Computed values

Task: estimate the r²SCAN+rVV10 on rescaled PBEsol geometries result for (0001) cleavage through a layer of substitutional Cd on Co sites in Co in P6_3/mmc, no. 194 (Γ_Cd = 4.78 nm⁻² (1 per 4 primitive 2D cells), cell charge q = 0, cleaved between atomic planes spaced by 1.98 Å) (remark: not checked against measurements).
Answer: relaxed work of separation (both faces together) 3.48 J/m²

Task: estimate the PBEsol on rescaled r²SCAN geometries result for (111) cleavage through a layer of substitutional Si on Al sites in Al in Fm-3m, no. 225 (Γ_Si = 3.63 nm⁻² (1 per 4 primitive 2D cells), cell charge q = 0, cleaved between atomic planes spaced by 2.30 Å) (remark: not checked against measurements).
Answer: relaxed work of separation (both faces together) 1.91 J/m²

Task: estimate the r2SCAN meta-GGA result for (111) cleavage through a layer of substitutional Sb on Cu sites in Cu in Fm-3m, no. 225 (Γ_Sb = 4.52 nm⁻² (1 per 4 primitive 2D cells), cell charge q = 0, cleaved between atomic planes spaced by 2.06 Å) (remark: not checked against measurements).
Answer: relaxed work of separation (both faces together) 1.627 J/m²